## (010) GaO4Ta surface in Pnc2, 11.6 Å film
HISS results
conduction band minimum below the vacuum level: 4.10 eV